Relaxed structures from a DFT study of randomly placed Ti atoms on Ni sites in NiSi (Pnma); 3.1 per 100 lattice sites, or 6% of the Ni sites

They can include metastable forms, forms that only their symmetry keeps from distorting, and reference structures, such as a clean host or a free molecule. Many lattices were held, and may come from another functional. Learned potentials proposed many of the starting structures, and made any amorphous part.

A periodic cell (90 Ni, 96 Si and 6 Ti atoms), relaxed in PBEsol with the lattice free:
192
Lattice="-0.0085 6.5831 -11.3177 -10.406 -6.5681 -5.6578 -10.402 6.5731 5.6452" pbc="T T T"
Ni -10.451 -0.831 -15.262
Si -12.062 0.832 -14.615
Si -8.809 2.468 -13.852
Si -13.986 2.458 -13.713
Ti -5.07 4.112 -13.283
Ni -10.429 4.114 -13.159
Ni -10.417 0.822 -13.076
Ni -15.558 4.166 -13.137
Ni -7.765 3.996 -12.493
Ni -12.992 0.852 -12.376
Ni -13.01 4.125 -12.413
Ti -7.72 0.925 -12.313
Si -11.389 2.49 -11.794
Si -16.588 5.747 -11.845
Si -11.395 5.762 -11.826
Si -11.393 -0.805 -11.729
Si -6.183 5.667 -11.698
Si -5.94 2.567 -11.608
Si -9.607 4.188 -11.014
Si -14.678 4.144 -10.865
Si -4.234 4.176 -10.854
Si -9.687 0.747 -10.811
Si -14.657 0.842 -10.82
Si -9.538 -2.4 -10.719
Ni -18.266 5.73 -10.369
Ni -7.898 5.589 -10.294
Ni -13.081 5.777 -10.281
Ni -2.62 5.779 -10.261
Ni -13.088 -0.816 -10.208
Ni -7.826 -0.626 -10.177
Ni -13.055 2.522 -10.243
Ti -7.956 2.504 -10.236
Ni -15.674 5.797 -9.607
Ni -10.512 5.762 -9.603
Ni -10.474 -4.105 -9.51
Ni -10.59 -0.835 -9.458
Ni -15.645 2.482 -9.541
Ni -10.48 2.532 -9.542
Ni -5.234 5.784 -9.491
Ni -5.178 2.522 -9.446
Si -17.302 7.42 -9.05
Si -17.274 4.152 -8.956
Si -12.056 7.383 -8.961
Si -6.905 7.361 -9.031
Si -12.128 -2.501 -8.916
Si -12.123 0.88 -8.934
Si -12.123 4.158 -8.93
Si -1.661 4.173 -8.902
Si -6.807 0.861 -8.811
Si -6.807 4.162 -8.797
Si -8.782 -0.814 -8.066
Si -19.152 5.76 -8.146
Si -14.017 5.781 -8.054
Si -8.823 5.789 -8.13
Si -13.809 8.918 -8.14
Si -8.763 8.986 -8.133
Si -13.918 -0.832 -7.991
Si -13.965 2.488 -8.007
Si -3.458 2.471 -7.984
Si -3.511 5.785 -8.028
Si -8.74 2.531 -7.828
Ni -15.564 0.774 -7.457
Ni -10.398 10.669 -7.476
Ni -10.38 -2.479 -7.442
Ni -10.414 0.829 -7.439
Ni -5.056 0.794 -7.44
Ni -15.557 4.098 -7.366
Ni -5.03 4.115 -7.414
Ni -10.424 4.153 -7.44
Ni -10.399 7.418 -7.387
Ni -5.174 7.383 -7.362
Ni -15.525 7.562 -7.435
Ni -7.764 -2.42 -6.755
Ni -7.769 10.56 -6.787
Ni -12.954 10.71 -6.829
Ni -13.004 -2.53 -6.717
Ni -7.811 0.736 -6.7
Ni -12.977 0.836 -6.716
Ni -2.517 4.13 -6.695
Ni -13.013 4.171 -6.721
Ni -7.79 4.335 -6.692
Ni -12.94 7.343 -6.711
Ti -7.655 7.347 -6.607
Ti -18.041 4.182 -6.546
Si -11.403 -0.853 -6.159
Si -11.373 2.499 -6.156
Si -6.057 2.457 -6.227
Si -11.351 12.328 -6.168
Si -11.339 -4.112 -6.143
Si -6.137 -0.786 -6.117
Si -16.433 2.331 -6.06
Si -11.364 5.774 -6.081
Si -11.389 9.08 -6.117
Si -6.022 9.165 -6.08
Si -6.004 5.598 -5.99
Si -16.317 5.896 -6.05
Si -9.46 -2.431 -5.253
Si -9.639 0.696 -5.259
Si -9.47 10.653 -5.264
Si -9.486 -5.772 -5.234
Si -14.697 -2.494 -5.189
Si -14.646 0.829 -5.192
Si -4.237 0.808 -5.25
Si -14.671 4.107 -5.169
Si -4.226 4.09 -5.166
Si -9.599 4.286 -5.24
Si -14.582 7.426 -5.113
Si -9.544 7.432 -5.102
Ni -7.905 -4.113 -4.739
Ti -7.963 2.483 -4.748
Ni -13.056 -4.137 -4.606
Ni -13.082 -0.849 -4.617
Ni -7.89 -0.693 -4.621
Ni -2.665 2.436 -4.586
Ni -13.017 2.487 -4.59
Ni -13.036 5.73 -4.551
Ni -13.054 9.112 -4.569
Ni -7.826 9.09 -4.617
Ni -18.235 2.425 -4.55
Ni -7.831 5.618 -4.497
Ni -10.497 -4.075 -3.97
Ni -10.515 -0.899 -3.902
Ni -15.654 -0.813 -3.918
Ni -5.231 -0.773 -3.948
Ni -5.235 2.42 -3.938
Ni -15.643 2.464 -3.871
Ni -10.442 2.47 -3.948
Ni -10.496 9.101 -3.885
Ni -5.205 5.748 -3.837
Ni -15.584 5.754 -3.849
Ni -10.49 5.813 -3.814
Si -6.995 -2.443 -3.471
Si -17.291 4.17 -3.35
Si -12.143 -2.495 -3.304
Si -17.285 0.801 -3.271
Si -12.061 0.815 -3.318
Si -1.639 0.825 -3.286
Si -12.042 4.092 -3.256
Si -12.073 7.433 -3.284
Si -6.89 7.386 -3.344
Si -6.875 0.822 -3.214
Si -6.843 4.056 -3.177
Si -3.412 -0.682 -2.452
Si -8.745 9.132 -2.455
Si -8.747 -0.862 -2.4
Si -13.937 -0.804 -2.412
Si -3.613 2.422 -2.37
Si -19.126 2.479 -2.389
Si -13.942 2.474 -2.376
Si -13.891 5.715 -2.352
Si -8.725 2.445 -2.329
Si -8.717 5.775 -2.327
Ni -15.57 0.804 -1.802
Ni -10.357 0.788 -1.797
Ni -15.587 4.115 -1.772
Ni -10.335 4.109 -1.764
Ni -10.35 7.443 -1.777
Ni -5.177 0.67 -1.725
Ni -5.151 4.131 -1.718
Ni -10.381 10.706 -1.712
Ni -18.181 0.82 -1.101
Ni -12.961 0.826 -1.104
Ni -12.91 7.378 -1.072
Ni -7.772 7.527 -1.102
Ni -7.765 0.763 -1.022
Ni -2.542 0.877 -1.049
Ni -12.951 4.087 -1.046
Ni -7.744 4.105 -1.008
Si -11.305 2.442 -0.507
Si -6.132 2.409 -0.492
Si -16.549 2.458 -0.513
Si -11.296 5.761 -0.489
Si -6.182 5.784 -0.466
Si -11.337 9.043 -0.433
Si -14.674 0.819 0.384
Si -9.455 0.779 0.438
Si -9.462 7.442 0.43
Si -4.263 0.801 0.464
Si -14.666 4.106 0.464
Si -9.454 4.115 0.453
Ni -13.007 2.43 0.999
Ni -7.845 2.464 1.002
Ni -12.998 5.76 1.012
Ni -7.847 5.784 1.053
Ni -15.66 2.421 1.662
Ni -10.435 2.439 1.698
Ni -10.414 5.772 1.73
Ni -5.27 2.436 1.75
Si -12.045 4.095 2.287
Si -6.872 4.101 2.329
Si -8.735 5.699 3.287
Ni -10.337 7.387 3.866

A periodic cell (90 Ni, 96 Si and 6 Ti atoms), relaxed in PBEsol with the lattice free:
192
Lattice="0.0028 0.0254 -11.2003 -10.346 -10.0298 0.0246 -10.3156 9.9979 -0.0194" pbc="T T T"
Si -4.362 4.018 -10.811
Si -9.425 -5.837 -10.698
Si -14.782 -2.593 -10.697
Si -9.355 -2.497 -10.733
Si -4.246 -2.495 -10.724
Si -9.389 0.848 -10.75
Si -4.208 0.863 -10.724
Si -14.655 1.045 -10.696
Si -14.518 4.18 -10.731
Si -9.376 4.161 -10.704
Si -9.437 7.503 -10.676
Si -19.784 0.836 -10.601
Ti -13.066 -0.838 -10.322
Ti -13.061 -4.227 -10.221
Ni -13.005 -7.391 -10.056
Ni -7.814 -7.416 -10.118
Ni -7.801 -4.157 -10.123
Ni -18.104 -0.919 -10.081
Ni -7.782 -0.812 -10.148
Ni -2.646 -0.831 -10.146
Ni -12.904 2.433 -10.102
Ni -7.795 2.478 -10.14
Ni -12.967 5.834 -10.14
Ni -7.806 5.829 -10.114
Ni -5.216 -4.159 -9.453
Ni -15.548 -0.789 -9.469
Ni -10.336 -0.822 -9.504
Ni -5.21 -0.809 -9.461
Ni -15.578 -4.306 -9.418
Ni -10.347 -4.142 -9.414
Ni -5.239 2.447 -9.423
Ni -10.346 2.493 -9.434
Ni -15.547 2.634 -9.38
Ni -10.379 5.799 -9.428
Ni -10.415 9.172 -9.449
Ni -10.422 -7.487 -9.334
Si -6.806 -2.482 -8.869
Si -17.165 0.858 -8.936
Si -1.721 0.878 -8.906
Si -11.968 4.14 -8.875
Si -11.99 7.496 -8.898
Si -6.853 -5.776 -8.819
Si -17.146 -2.552 -8.819
Si -11.962 -2.483 -8.789
Si -11.936 0.791 -8.802
Si -6.83 0.826 -8.846
Si -6.835 4.141 -8.849
Si -11.965 -5.806 -8.704
Si -13.832 5.839 -7.956
Si -8.67 -7.475 -7.931
Si -8.68 -4.142 -7.887
Si -19.021 -0.877 -7.918
Si -13.788 -0.827 -7.892
Si -8.674 -0.823 -7.944
Si -3.524 -0.836 -7.942
Si -13.818 2.517 -7.904
Si -8.669 2.502 -7.913
Si -3.542 2.523 -7.886
Si -8.672 5.836 -7.911
Si -13.838 -4.214 -7.82
Ni -10.347 -9.2 -7.423
Ni -15.413 -2.52 -7.387
Ni -5.114 -2.483 -7.352
Ni -15.426 0.832 -7.426
Ni -15.43 4.223 -7.362
Ni -10.307 7.482 -7.385
Ni -10.265 -5.831 -7.273
Ni -10.266 -2.453 -7.312
Ni -10.256 0.833 -7.301
Ni -5.135 0.825 -7.334
Ni -10.273 4.172 -7.34
Ni -5.136 4.154 -7.314
Ni -18.044 0.84 -6.754
Ni -7.696 -2.469 -6.651
Ni -2.591 0.819 -6.674
Ni -12.833 4.199 -6.674
Ni -12.869 7.486 -6.688
Ni -7.707 -5.82 -6.633
Ni -18.059 -2.519 -6.634
Ni -12.823 -2.496 -6.575
Ni -7.705 0.831 -6.64
Ni -12.812 0.876 -6.618
Ni -7.692 4.166 -6.645
Ni -12.887 -5.874 -6.537
Si -0.98 -0.833 -6.155
Si -16.375 2.487 -6.165
Si -11.331 -7.542 -6.121
Si -6.083 -4.135 -6.079
Si -16.362 -0.834 -6.112
Si -6.096 -0.834 -6.061
Si -11.221 2.523 -6.066
Si -6.104 2.493 -6.064
Si -11.242 5.837 -6.068
Si -6.102 5.88 -6.102
Si -11.24 -4.149 -6.049
Si -11.26 -0.814 -6.026
Si -9.563 -9.078 -5.309
Si -14.549 -2.472 -5.183
Si -14.522 0.812 -5.19
Si -14.52 4.208 -5.189
Si -9.46 7.459 -5.165
Si -14.62 -5.826 -5.078
Si -9.396 -5.819 -5.086
Si -9.376 -2.481 -5.131
Si -4.222 -2.492 -5.135
Si -9.382 0.834 -5.089
Si -4.264 0.812 -5.127
Si -9.377 4.181 -5.139
Ni -7.815 -7.54 -4.708
Ni -12.982 -4.163 -4.588
Ni -7.747 -4.154 -4.568
Ni -2.692 2.45 -4.601
Ni -12.908 2.537 -4.577
Ni -12.942 5.839 -4.56
Ni -7.811 5.87 -4.555
Ni -12.909 -0.829 -4.452
Ni -7.78 -0.832 -4.535
Ni -2.625 -0.829 -4.54
Ni -7.784 2.513 -4.54
Ti -18.191 -0.662 -4.444
Ni -10.441 9.222 -4.001
Ni -10.462 -7.527 -3.945
Ni -5.187 -4.155 -3.868
Ni -15.564 -4.091 -3.868
Ni -10.332 -4.132 -3.885
Ni -10.343 2.535 -3.853
Ni -5.245 2.505 -3.865
Ni -15.407 2.553 -3.948
Ni -10.391 5.796 -3.853
Ni -10.367 -0.853 -3.826
Ni -5.192 -0.85 -3.841
Ti -15.634 -0.847 -3.627
Si -12.112 -5.872 -3.396
Si -6.789 -5.879 -3.353
Si -6.781 -2.493 -3.274
Si -6.8 0.83 -3.278
Si -11.954 0.883 -3.264
Si -1.676 0.861 -3.254
Si -16.97 1.155 -3.252
Si -11.97 4.173 -3.27
Si -6.82 4.212 -3.301
Si -11.968 7.508 -3.295
Si -11.971 -2.554 -3.245
Si -17.279 -2.622 -3.101
Si -8.625 -7.749 -2.558
Si -13.801 -4.216 -2.383
Si -8.508 -4.113 -2.378
Si -13.79 2.537 -2.375
Si -3.539 2.471 -2.379
Si -8.667 -0.846 -2.329
Si -3.514 -0.836 -2.306
Si -8.659 2.498 -2.343
Si -13.813 5.817 -2.349
Si -8.697 5.841 -2.297
Si -19.361 -0.994 -2.198
Si -13.701 -0.849 -2.162
Ti -10.176 -5.947 -1.921
Ni -10.18 -2.622 -1.798
Ni -10.235 0.855 -1.769
Ni -15.438 4.208 -1.782
Ni -5.139 4.191 -1.787
Ni -15.443 -2.741 -1.699
Ni -5.101 -2.534 -1.735
Ni -5.122 0.818 -1.746
Ni -10.279 4.169 -1.725
Ni -10.398 7.349 -1.683
Ni -10.345 -9.073 -1.647
Ni -15.34 0.933 -1.646
Ni -7.714 -5.953 -1.159
Ni -12.89 -5.908 -1.125
Ni -12.819 -2.614 -1.078
Ni -7.69 0.816 -1.065
Ni -12.823 0.938 -1.062
Ni -7.726 4.128 -1.059
Ni -12.877 7.487 -1.066
Ni -7.641 -2.468 -1.042
Ti -17.924 0.672 -0.996
Ni -2.538 0.851 -1.04
Ni -12.847 4.145 -1.049
Ni -18.097 -2.491 -0.94
Si -11.138 -0.907 -0.602
Si -11.134 -4.191 -0.452
Si -6.138 -4.199 -0.465
Si -16.235 -0.999 -0.499
Si -6.07 -0.839 -0.464
Si -0.937 -0.836 -0.475
Si -6.12 2.473 -0.49
Si -11.22 2.492 -0.445
Si -16.363 2.617 -0.407
Si -11.289 5.756 -0.397
Si -6.168 5.766 -0.439
Si -11.307 -7.472 -0.31

A periodic cell (90 Ni, 96 Si and 6 Ti atoms), relaxed in PBEsol with the lattice free:
192
Lattice="5.1828 0.0039 -11.2412 10.3208 6.6524 5.5977 5.1651 -13.3096 -0.0033" pbc="T T T"
Si 6.1 -2.516 -10.769
Ni 7.678 -7.453 -10.177
Ni 7.711 -4.171 -10.209
Ni 7.695 -0.885 -10.143
Ni 10.301 -10.9 -9.484
Ni 10.284 -4.159 -9.507
Ni 5.164 -0.814 -9.52
Ni 10.339 -7.382 -9.45
Si 8.587 -9.173 -8.983
Si 13.852 -9.179 -8.969
Si 8.682 -5.817 -8.892
Si 8.654 -2.557 -8.876
Si 8.74 0.809 -8.934
Si 12.131 -10.981 -8.128
Si 11.988 -4.124 -8.054
Si 6.822 -7.459 -7.959
Si 6.813 -4.189 -8.007
Si 12.145 -7.318 -7.921
Si 6.805 -0.83 -7.921
Si 12.014 -0.841 -7.932
Ti 10.527 -9.16 -7.504
Ni 15.564 -9.239 -7.444
Ni 10.368 -5.847 -7.357
Ni 15.593 -5.707 -7.443
Ni 5.222 -2.528 -7.359
Ni 10.409 -2.54 -7.408
Ni 10.445 0.862 -7.405
Ni 5.225 0.948 -7.314
Ni 12.958 -9.258 -6.802
Ni 7.769 -9.135 -6.695
Ni 7.802 -5.782 -6.678
Ni 12.982 -5.616 -6.715
Ni 7.772 -2.57 -6.727
Ni 12.984 -2.547 -6.688
Ni 7.834 0.832 -6.71
Ni 12.982 4.116 -6.689
Ni 12.993 0.841 -6.632
Si 14.711 -7.469 -6.296
Si 9.537 -0.837 -6.202
Si 9.396 -4.136 -6.084
Si 14.599 -4.099 -6.063
Si 14.552 -0.851 -6.092
Si 4.272 -0.815 -6.111
Si 9.394 2.458 -6.065
Si 14.583 2.5 -6.082
Si 9.351 -10.773 -5.998
Si 9.405 -7.476 -6.039
Si 6.132 -5.783 -5.198
Si 16.302 -5.667 -5.234
Si 11.158 -5.639 -5.164
Si 5.955 -2.69 -5.168
Si 11.292 -2.514 -5.187
Si 16.479 -2.498 -5.164
Si 16.407 0.823 -5.154
Si 11.151 3.994 -5.216
Si 11.122 -9.323 -5.055
Si 6.103 -9.115 -5.106
Si 11.307 0.86 -5.146
Si 5.979 1.016 -5.122
Ti 12.753 -7.502 -4.874
Ti 17.956 -7.464 -4.763
Ti 7.566 -0.845 -4.795
Ni 7.726 -7.422 -4.553
Ni 12.867 -0.86 -4.574
Ni 12.891 2.595 -4.551
Ni 7.674 -10.824 -4.528
Ni 18.011 -4.289 -4.55
Ni 12.883 -4.207 -4.531
Ni 7.712 -4.044 -4.539
Ni 2.575 -0.878 -4.548
Ni 7.712 2.474 -4.49
Ni 15.473 -7.493 -4.006
Ni 5.158 -7.377 -3.904
Ni 10.249 -7.423 -3.863
Ni 5.116 -0.867 -3.915
Ni 15.439 -0.858 -3.882
Ni 10.315 -0.837 -3.939
Ni 15.443 2.483 -3.884
Ni 5.077 -4.284 -3.821
Ni 15.437 -4.081 -3.836
Ni 10.284 -4.049 -3.816
Ni 10.268 2.423 -3.817
Ni 10.194 -10.836 -3.665
Si 8.649 -9.104 -3.281
Si 13.848 -9.113 -3.264
Si 13.869 -5.879 -3.273
Si 8.714 -5.719 -3.276
Si 3.533 -2.538 -3.271
Si 13.833 -2.509 -3.257
Si 3.517 0.752 -3.267
Si 13.83 0.851 -3.331
Si 19.006 -5.851 -3.18
Si 8.675 -2.428 -3.211
Si 8.663 0.779 -3.223
Si 13.864 4.2 -3.225
Si 6.97 -10.961 -2.359
Si 17.17 -7.48 -2.371
Si 12.01 -7.448 -2.429
Si 6.952 -7.289 -2.37
Si 6.84 -0.885 -2.373
Si 12.025 -0.856 -2.395
Si 11.997 -4.157 -2.309
Si 17.133 -4.189 -2.319
Si 6.785 -4.149 -2.332
Si 1.646 -0.859 -2.332
Si 11.99 2.505 -2.338
Si 6.826 2.498 -2.24
Ti 5.355 -9.137 -1.864
Ni 15.537 -5.856 -1.754
Ni 10.422 0.75 -1.785
Ni 15.52 0.821 -1.804
Ni 10.415 4.203 -1.784
Ni 10.335 -9.077 -1.733
Ni 5.198 -5.924 -1.733
Ni 10.399 -5.802 -1.727
Ni 5.203 -2.511 -1.743
Ni 15.555 -2.473 -1.733
Ni 10.391 -2.434 -1.745
Ni 5.212 0.729 -1.739
Ni 7.792 -9.123 -1.075
Ni 12.929 -9.055 -1.08
Ni 2.624 -2.535 -1.054
Ni 12.978 -2.478 -1.055
Ni 7.773 0.745 -1.058
Ni 12.957 0.806 -1.095
Ni 12.963 -5.852 -1.037
Ni 18.11 -5.841 -0.998
Ni 7.84 -5.708 -1.023
Ni 7.791 -2.506 -1.011
Ni 2.68 0.724 -1.032
Ni 12.973 4.163 -1.026
Si 9.442 -10.839 -0.554
Si 9.513 2.484 -0.618
Si 9.37 -7.423 -0.451
Si 4.233 -4.206 -0.493
Si 14.575 -4.177 -0.5
Si 9.446 -4.106 -0.479
Si 14.578 -0.807 -0.474
Si 14.516 2.451 -0.5
Si 4.225 -7.494 -0.363
Si 14.569 -7.507 -0.448
Si 4.214 -0.917 -0.429
Si 9.39 -0.825 -0.436
Si 6.121 -12.488 0.428
Si 11.129 -8.969 0.448
Si 6.105 -5.79 0.446
Si 11.272 -2.466 0.45
Si 5.963 0.639 0.44
Si 11.261 0.808 0.427
Si 16.421 -5.865 0.468
Si 11.281 -5.837 0.478
Si 6.096 -2.508 0.474
Si 11.256 4.18 0.456
Si 6.086 -9.142 0.584
Ti 7.582 2.49 0.839
Ni 7.759 -10.853 0.953
Ni 12.853 -4.154 0.984
Ni 7.72 -4.113 1.027
Ni 12.85 -0.803 1.007
Ni 12.837 2.473 1.048
Ni 12.875 -7.572 1.101
Ni 7.705 -7.439 1.087
Ni 7.705 -0.764 1.093
Ni 15.465 -4.197 1.679
Ni 10.293 -4.123 1.715
Ni 5.138 2.475 1.664
Ni 10.303 2.473 1.676
Ni 15.446 -7.484 1.769
Ni 10.247 -7.4 1.824
Ni 5.082 -0.938 1.809
Ni 10.288 -0.827 1.754
Si 13.793 -2.481 2.212
Si 13.825 -5.811 2.296
Si 8.672 -5.726 2.333
Si 8.69 -2.457 2.327
Si 13.793 0.794 2.362
Si 8.693 0.859 2.388
Si 8.698 4.103 2.386
Si 12.019 -4.113 3.188
Si 6.868 2.465 3.24
Si 11.97 2.468 3.238
Si 11.984 -7.494 3.324
Si 11.984 -0.825 3.253
Ni 15.551 -5.692 3.804
Ni 10.411 4.108 3.84
Ni 10.393 -2.48 3.856
Ni 10.368 0.808 3.884
Ni 12.95 -5.753 4.486
Ni 12.95 -2.492 4.51
Ni 12.914 0.831 4.56
Si 9.529 5.867 4.983
Si 14.545 -4.155 5.215
